Q: What does PBEsol give for Cl substituting for Cu at the metastable form of the Σ5 (310)[001] symmetric tilt grain boundary in θ-CuAl2 (one solute atom per 0.91 nm²) (remark: not checked against measurements; a lower structure may exist; may depend strongly on the coverage; the solute relaxes over 1 Å off that site)?
A: The segregation energy from its most stable form, off the lattice sites beside an empty Cu site, in bulk CuAl2 (negative if bound) (most stable site) is -1.74 eV.